First-principles data

- L10 NiFe in P4/mmm: PBE net magnetization 1.69 μB/atom; vs experiment: Fe0.5Ni0.5 (alloy, Fm-3m): saturation moment per atom = 1.56 μB (single crystal, 300 K, disordered, volume magnetization)
- KFeSe2 in C2/c, -0.75% biaxial strain in the (001) plane: PBEsol net magnetization 0.00 μB/atom